DFT results

Calculations on CrCuAl (No. 107) with MACE-MPA-0 (machine-learned potential) (remark: not the ground state; doubtful: it relaxed to a cell whose proportions differ from the given one's by over 8%) yield an elastic constant C44 of 101.7 GPa, a Poisson's ratio (Hill average) of 0.324, a longitudinal speed of sound in a polycrystal of 5.016 km/s, a transverse speed of sound in a polycrystal of 2.557 km/s and an elastic Debye temperature of 364.6 K.
With DFT (r2SCAN), we obtain for Ca$_{8}$Ni$_{3}$Pt (No. 6) (ε_[001] = -1.6%, uniaxial) a volume of 29.1 Å³/atom.